First-principles data

| crystal | space group | system | functional | remark | result |
|---|---|---|---|---|---|
| Ti2TaFe | No. 123 | - | PET-OMat-S (machine-learned potential) | - | GH 59.12 GPa; VRH Young's modulus 157.6 GPa; c11 269.2 GPa; c12 104.1 GPa; c13 118.2 GPa; c33 204.5 GPa |
| TlI3 | No. 62 | (001) surface, 4.8 Å thick layer | DFT-HSE06 | - | calculated min. direct gap 2.886 eV |
| LaH6P3O12 | No. 143 | As_P, site fraction 1/9 | DFT-PBEsol | doubtful: the cell isn't fully relaxed | substitutional energy 3.89 eV |
| Nb12MoAl3 | No. 47 | - | OFR2 | - | N(E) within ~0.4 eV of EF 1.003 states/eV per atom |
| MgPd5Ag4 | P4/mmm | (110) surface, 6.7 Å film | vdW-DF-C09 | doubtful: it includes the strain energy of another functional's geometry | surface energy σ 1.64 J/m2 |
| In3Te2S2 | No. 2 | - | PET-OMat-S (machine-learned potential) | - | volume 27.6 Å³ per atom |
| Ti5Co6Zn | No. 71 | (001) surface, 18.6 Å thick layer | DFT-PBEsol | - | WF 4.47 eV |
| La2Cu3ZnAl4 | No. 115 | neutral Cu_Al (site 1 of 3), 30-atom supercell, referenced to the pure elements | DFT-HSE06 | doubtful: it includes the strain energy of another functional's geometry | defect formation enthalpy ΔHf 1.11 eV |
| MgSe2 | No. 12 | - | DFT-PBEsol | - | calculated band gap Eg 0.00 eV |
| chalcopyrite MgSiP2 | I-42d | Ir substituting for Si, 1 in 10 | DFT-PBEsol | - | substitutional energy 1.74 eV |
| TiAg4Al | Cmmm | - | EAM (force field) | - | volume 17.7 Å³ per atom |
| Ca2AuGe2 | No. 12 | - | DFT-PBEsol | - | ΔHf -0.74 eV atom⁻¹ |
| Fe3Co2Pt4 | No. 12 | (100) surface, 7.9 Å thick layer | BEEF-vdW | - | magnetic moment per atom 1.57 μB/atom |
| MoNi2Si2 | No. 127 | neutral Ni_Mo, cell size N_atoms = 30 | r2SCAN+rVV10 | - | N(E) within ~0.4 eV of EF 0.273 states/eV per atom |
| LaHCl2 | No. 194 | neutral V_La, cell size N_atoms = 32 | optB88-vdW | - | total spin magnetic moment of the cell 1 μ_B; highest spin moment of any atom 0.571 μ_B |
| hexagonal Co3N | - | Se_N, site fraction 1/6 | DFT (LDA) | - | N(E) within ~0.4 eV of EF 1.334 states/eV per atom; spin polarisation near the Fermi level -31.80 %; total spin magnetic moment of the cell 11.43 μ_B; highest spin moment of any atom 0.684 μ_B |
| Ir5Rh4 | No. 139 | - | DFT-r2SCAN | - | a 8.107 Å; c 3.826 Å; mass density 18.13 g/cc; average nearest-neighbor distance ⟨dNN⟩ 2.686 Å; minimum interatomic distance 2.675 Å |
| CaYNi2As2 | No. 164 | Zr_Ca, site fraction 1/4 | PET-MAD-S 1.6 (machine-learned potential) | - | substitutional energy 0.28 eV |
| Ni3Au3InSn5 | P3m1 | neutral Ni vacancy (site 1 of 3), 36-atom cell, from the pure elements | DFT-r2SCAN | - | defect formation enthalpy ΔHf 0.69 eV |
| TiTaNbRh | No. 99 | Au_Rh, 25% Au doping | vdW-DF-cx | - | N(E) within ~0.4 eV of EF 0.857 states/eV per atom |
| Hf3Ti3TeS5Se6 | No. 157 | closely spaced dopants | DFT-r2SCAN | doubtful: it includes the strain energy of another functional's geometry | pair binding energy (negative = bound) 0.013 eV |
| LuVNO | No. 123 | neutral v_Lu, cell size N_atoms = 32 | DFT-r2SCAN | - | total spin magnetic moment of the cell 3.001 μ_B; highest spin moment of any atom 2.474 μ_B |
| Pd3NiSe8 | No. 12 | freestanding sheet, thickness of 2 layers | r2SCAN+D3(BJ) | - | WF 5.15 eV |
| Ga4Al2P3Sb3 | Pm | neutral Al-on-Ga antisite (next to 3 P and 1 Sb), 24-atom cell | DFT-r2SCAN | - | calculated largest energy gap near the Fermi level 0.223 eV; calculated HOMO-LUMO energy gap ΔEHL 0.223 eV |